HfSi₄C₄Sn in Cm, -1.5% biaxial strain in the (001) plane by r²SCAN => a-axis lattice constant 10.10 Å, lattice parameter b 3.110 Å, c-axis lattice parameter 8.683 Å, mass density 5.571 g/cc, mean nearest-neighbor separation 1.924 Å, shortest Si–X distance (X in the first shell) 1.827 Å
CaAgTe2 in P4/mmm by vdW-DF-cx => ΔH_f -0.75 eV atom⁻¹
GdSrF₅ in P4/mmm by SevenNet-0+D3(BJ) (machine-learned potential) => compression modulus 86 GPa
inverse Heusler Ti2FeGa in F-43m, +2.4% uniaxial strain along [111], other dimensions held by PET-OMat-S (machine-learned potential) => E_strain 5.109 meV per atom, uniaxial tensile stress (negative in compression) 4.644 GPa
zinc telluride (ZnTe) in P6₃mc, +1% biaxial strain in the (0001) plane by r²SCAN => perpendicular strain ε_⊥ along the (0001) normal -0.559 %
AlGa₅N₃As₃ in P3m1, -1.2% biaxial strain in the (0001) plane by PET-MAD-S 1.6 (machine-learned potential) => atomic volume 16.2 Å³ per atom
Cu₄Mg₄ScCa in P-1 by HSE => computed energy band gap 0.00 eV
Li₄NCl in R-3m, +1.5% biaxial strain in the (10-10) plane by GGA-PBEsol => E_strain 1.185 meV per atom, average in-plane stress (tensile positive) 1.335 GPa